First-principles data

TiRh3Al2 (P4/nmm) | r2SCAN | shear modulus: 103 GPa | modulus of elasticity: 267 GPa
AlB4C6N2 (Amm2) | r2SCAN | shear modulus: 79 GPa | modulus of elasticity: 191 GPa
PdPtCdPb (Cmcm) | r2SCAN | shear modulus: 33 GPa | modulus of elasticity: 90 GPa
ScWMn2 (Fm-3m) | PBEsol | shear modulus: 81 GPa | modulus of elasticity: 216 GPa
Rb6CuZnNb3Te12 (P-1) | r2SCAN+rVV10 | shear modulus: 6 GPa | modulus of elasticity: 15 GPa
Ni5Te3 (Pmmn) | r2SCAN | shear modulus: 40 GPa | modulus of elasticity: 105 GPa
Ba6Sr4La2Cu3O6N6 (Fmmm) | PBEsol | shear modulus: 36 GPa | modulus of elasticity: 93 GPa
Bi4Te3Se3 (R3m) | r2SCAN+rVV10 | shear modulus: 19 GPa | modulus of elasticity: 48 GPa
Cs2MgCl4 (I4/mmm) | r2SCAN+rVV10 | shear modulus: 8 GPa | modulus of elasticity: 23 GPa
Ca4Rh7As6 (Im-3m) | r2SCAN | shear modulus: 69 GPa | modulus of elasticity: 174 GPa
Cr3Mo2O12 (Pbcn) | r2SCAN | shear modulus: 44 GPa | modulus of elasticity: 107 GPa
LiZr2Ta3N6 (P63/mcm) | r2SCAN | shear modulus: 198 GPa | modulus of elasticity: 481 GPa
BaW4B4 (I-42m) | r2SCAN | shear modulus: 36 GPa | modulus of elasticity: 88 GPa
Hf3Pb2C2 (C2/m) | r2SCAN | shear modulus: 54 GPa | modulus of elasticity: 133 GPa
KTa2MoSi6N12 (P-62m) | r2SCAN | shear modulus: 59 GPa | modulus of elasticity: 151 GPa
Ta2O5 (P6/mmm) | r2SCAN | shear modulus: 46 GPa | modulus of elasticity: 126 GPa; vs experiment: Ta2O5 (amorphous): Young's modulus = 140 GPa (film); Ta2O5 (phase not stated): shear modulus = 58 GPa (effective C44 of textured sputtered film, surface acoustic waves)